Calculated properties

Within GGA-PBEsol, TlPbI2Br (space group P4/mmm) (at 3 GPa) is found to have a calculated Eg (direct) of 0.562 eV.

Ca2ScTaO6 (space group P4/mmm) was studied in SCAN, where its calculated Eg (direct) equals 2.434 eV.

CoInO3 (space group R32) (at 4 GPa) was studied in GGA-PBEsol, where its calculated Eg (direct) equals 0.750 eV.

LaAgO2 (space group R-3m) (under 10 GPa) was studied in PBE+SOC, where its calculated Eg (direct) equals 2.923 eV.